DFT results

1L-PtSe2 on polar 1L-CuBiP2S6, polar layer strained to fit √3×√3 on 1×1 cells rotated by 30°, upon reversing its dipole from pointing away from PtSe2 to pointing toward it; rev-vdW-DF2 (remark: not checked against measurements); variation of the out-of-plane electrostatic potential step Δφ (upper vacuum minus lower vacuum): 0.632 V; relative electrostatic potential shift ΔV_avg (PtSe2 atomic-site average minus polar-layer atomic-site average): 0.400 V
monolayer of HfSe2 atop a polar In2S3 monolayer isostructural with α-In2Se3, commensurate 1×1 on 1×1 cell with the polar layer strained, on reversal of that layer's dipole to point toward HfSe2 instead of away; r2SCAN+rVV10 (remark: not checked against measurements); variation of the out-of-plane electrostatic potential step Δφ (upper vacuum minus lower vacuum): 3.293 V